DFT results

crystal, system, method, remark, result
clean InP(110) surface, "reaction Sb (adatom) + P (top layer) → Sb (top layer) + P (adatom) (an adatom's exchange into the top layer), lateral cell area of 1.47 nm²", rev-vdW-DF2//r2SCAN+rVV10, not checked against measurements, "energy barrier 0.89 eV; E_a,rev (from an intermediate) 0.43 eV"
"hydroxylated (001) surface of anatase TiO₂, bearing 4.7 terminal OH groups per square nanometre", "reaction OH* + HCOOH → O2CH* + H2O (surface group's replacement), lateral cell area of 1.28 nm²", RPBE//r2SCAN+rVV10, not checked against measurements; a higher saddle may lie on the way; the saddle covers only a later part of the step, barrier height referenced to the adsorbed state 0.73 eV; E_TS relative to separated reactants 0.40 eV; overall energy barrier including desorption (largest rise from any state to a later one) 0.87 eV
"otherwise clean Ge(001)-2×1, with one Ga atom as the first atom's partner in its dimer", "reaction Cl* + H* → HCl(g) (recombinative desorption) at neighbouring atoms of two dimers in one row (Ge-Cl and Ge-H), 2.56 nm² cell", r2SCAN+rVV10, this method missed its lab check on barriers; the saddle may be that of another motion, energy barrier 1.89 eV; reverse reaction barrier relative to the adsorbed product state 0.09 eV
(011̄2) facet of InF₃, "ligand transfer F* + BCl3 → Cl* + BFCl2, which hands Cl to a top In atom (originally bonded to 6 F; already with 2 Cl in place of as many F), A = 1.17 nm² per surface cell", ωB97M-V//r2SCAN+rVV10, r2SCAN+rVV10 missed its lab check on barriers; the saddle may be that of another motion, E(TS) − E(adsorbed state) 0.81 eV; transition state energy with respect to the separated reactants -0.43 eV; reverse barrier (from the adsorbed state) 1.10 eV
"SiO₂(101) (α-cristobalite, 4.9 single silanols/nm²)", "reaction O-GaMe2* + N2O → O-GaMe(OMe)* + N2 (oxidant's insertion; following O-H* + GaMe3 → O-GaMe2* + CH4; the grafted Ga is bonded to one O and one OH of the surface), lateral cell size 1.63 nm²", r2SCAN+rVV10, not checked against measurements, E_act (adsorbed reactants → TS) 2.02 eV; TS energy relative to isolated reactants 1.74 eV; reverse barrier height measured from the adsorbed product state 4.67 eV; overall energy barrier including desorption (largest rise from any state to a subsequent one) 2.02 eV
clean InP(110) surface, "reaction H2Se(g) → SeH* + H* (dissociative adsorption; SeH goes to the In atom and H to the P atom) at two bonded surface atoms (bare In and bare P), lateral cell area of 1.47 nm²", ωB97M-V//r2SCAN+rVV10, r2SCAN+rVV10 missed its lab check on barriers, barrier height referenced to the adsorbed state 0.84 eV; E_TS relative to separated reactants 0.07 eV; reverse activation energy 1.48 eV
"Si₀.₅Ge₀.₅(100) with Si–OH and Ge–H on every dimer, alternating between the two sides of the row", "etch step (*Ge)2(*GeH)Si(OH) + HF(g) + HF(g) → (*Ge)(*GeH)SiF(OH) + *GeH + HF(g) (HF breaking the Si-Ge back bond, with a second HF as the proton's relay), site: Si, initial bonds: O 1.66 Å, Ge 2.39 Å, Ge 2.39 Å, Ge 2.46 Å, bond broken: 2.39 Å, cell area: 1.22 nm²", RPBE//r2SCAN+rVV10, r2SCAN+rVV10 missed its lab check on barriers; one random arrangement of the alloy, E_act (adsorbed reactants → TS) 1.56 eV; TS energy relative to isolated reactants 0.90 eV; activation energy of the reverse reaction starting from the adsorbed products 1.05 eV
"hydroxylated α-Al₂O₃ substrate, (0001) face, bridging OH site density 15.3 nm⁻²", "reaction O-WCl4* + H2O → O-WCl3(OH)* + HCl (co-reactant's ligand exchange; following O-H* + WCl5 → O-WCl4* + HCl; the grafted W is bonded to one O of the surface), lateral cell area of 1.37 nm²", ωB97M-V//r2SCAN+rVV10, r2SCAN+rVV10 missed its lab check on barriers, barrier height referenced to the adsorbed state 1.01 eV; E_TS relative to separated reactants 0.30 eV; reverse reaction barrier relative to the adsorbed product state 0.54 eV; overall energy barrier including desorption (largest rise from any state to a later one) 1.01 eV